| Formula | Symmetry | System | Theory | Remark | Density of states N(E) averaged over approximately EF ± 0.4 eV [states/eV per atom] |
|---|---|---|---|---|---|
| PdW15 | R-3m | far pair | DFT-r2SCAN | - | 0.541 |
| CeNiGa6 | P4/mmm, no. 123 | neutral nickel on the gallium site (Ni_{Ga}) (next to 5 Ga), 32-atom cell | HSEsol | doubtful: a missing or small moment may come from starting with too little spin, or none | 0.509 |